Sc2WO6 (P2/c) was studied in r²SCANh, where its net spin moment equals 0.0 μB per atom.
Within r²SCAN, Ca6ZrO8 (Fm-3m) is found to have a net spin moment of 0.0 μB per atom.
CsLuMg6S8 (R-3m, No. 166) was studied in HSE, where its net spin moment equals 0.0 μB per atom.
Within r²SCAN, AgZnGeTe3 (P21/c, No. 14) is found to have a net spin moment of 0.0 μB per atom.
Y3BiMgSe3 (Pm-3m, No. 221) was studied in GGA-PBEsol, where its net spin moment equals 0.0 μB per atom.
NiPtCr2O6 (R3, No. 146) was studied in r²SCAN+U (remark: the magnetic order is undecided), where its net spin moment equals 0.2 μB per atom.
RaGe2Te5 (Fd-3m, No. 227) was studied in r²SCAN+rVV10, where its net spin moment equals 0.0 μB per atom.
Within r²SCAN+U, WMo(BO3)2 (R-3, No. 148) is found to have a net spin moment of 0.0 μB per atom.
Within r²SCAN+rVV10, paraelectric lithium metatantalate is found to have a net spin moment of 0.0 μB per atom.
SrC3F (P-3m1) was studied in r²SCAN, where its net spin moment equals 0.0 μB per atom.
TaF3 (C2/m) was studied in r²SCAN+rVV10, where its net spin moment equals 0.0 μB per atom.
MnFeRh2 (P4/mmm, No. 123) was studied in r²SCAN, where its net spin moment equals 2.3 μB per atom.
Within rev-vdW-DF2, arsenic monoselenide (I4/mmm, No. 139) is found to have a net spin moment of 0.0 μB per atom.
Within r²SCAN, Mg3Zr9C2N10 (P-3m1) is found to have a net spin moment of 0.0 μB per atom.
lithium calcium orthophosphate (P31c, No. 159) was studied in r²SCAN, where its net spin moment equals 0.0 μB per atom.
Within r²SCAN, MgGa2SnN4 (Pmn21, No. 31) is found to have a net spin moment of 0.0 μB per atom.
Within r²SCAN, HfWRe2N6 (Cmcm, No. 63) is found to have a net spin moment of 0.0 μB per atom.
Within r²SCAN, BeZn8As6 (Pmma, No. 51) is found to have a net spin moment of 0.0 μB per atom.
Within r²SCAN, α-chromium sesquioxide is found to have a net spin moment of 0.0 μB per atom.
Within r²SCAN, Rb2Y2Al2OS6 (P-31m, No. 162) is found to have a net spin moment of 0.0 μB per atom.
Within r²SCAN, calcium metaborate (P6/mcc, No. 192) is found to have a net spin moment of 0.0 μB per atom.
Al7O3(PO4)5 (P1) was studied in r²SCAN, where its net spin moment equals 0.0 μB per atom.
Within HSE06+D3, β-anhydrous magnesium chloride is found to have a net spin moment of 0.0 μB per atom.
Within r²SCAN, VOF4 (P21/m, No. 11) is found to have a net spin moment of 0.0 μB per atom.